Simulation summary

According to HSE06, Tl2Pd3Se4 in #69 (keeping the Tl2Ni3Se4 lattice) has a theoretical band-gap energy of 0.00 eV. At the HSE06 level, Ag2CuAl2 in #139 shows a theoretical band-gap energy of 0.00 eV. According to r2SCAN, Mg2ScWO6 in R3 (R3 order with 100% unlike pairs) has a theoretical band-gap energy of 0.00 eV. At the MN12-SX level, AuGaS2 in #122 shows a theoretical band-gap energy of 0.97 eV.